Simulation summary

Ti6CoGa2 (P-62m) by DFT-r2SCAN → DOS within ~0.2 eV of EF 1.188 states/eV per atom
gamma-MoC (P-6m2), +3.6% shear strain between [0001] and [11-20] by HISS → DOS within ~0.2 eV of EF 0.141 states/eV per atom, strain energy per atom 12.95 meV per atom, τ 11.44 GPa
ZrSeTe (P21/m), at 4 GPa by DFT (LDA) → DOS within ~0.2 eV of EF 0.263 states/eV per atom
IrMgIn3 (Pm-3m), on the lattice of CoMgIn3 by DFT-HSE06 → DOS within ~0.2 eV of EF 0.341 states/eV per atom